Calculated properties

Formula  Space group  System  Functional  Remark  Result
GeW2O6  No. 26  -  r²SCAN  -  volume 13.0 Å³ per atom
nickel perrhenate  No. 164  -  r²SCAN+U  the magnetic order is undecided  net magnetic moment 0.18 μB per atom
Cs2Fe2HfO11P2  No. 155  -  r²SCAN+U  -  theoretical least direct gap 3.40 eV
Ti3MnN3  No. 129  double counting: following, bands: pbesol, kelvin: 600  PBEsol+DMFT at 600 K  -  magnetic ions' share of the states at the poorer edge of the gap by DMFT, taken as 0 if there is no gap or a wide band sets it 0.00 %